Within r²SCAN, H_i defect in an MIM stack, W(110)/a-HfO₂/W(110) (8.7 Å from the outer electrode plane, interface 1, amorphous HfO₂ region, 8.8×10¹³ per cm²) (remark: one site in one model; includes a wider rearrangement of the stack; only one void was searched; not checked against measurements) is found to have a formation energy at the electrode's Fermi level (against H2 molecules) of 0.12 eV.